{"compound": "AgAu3", "space_group": "Pmm2", "system": "neutral Au_Ag center, 32-atom cell, Ag-rich", "method": "LDA", "remark": "doubtful: it includes the strain energy of another functional's geometry", "defect formation energy [eV]": 0.1}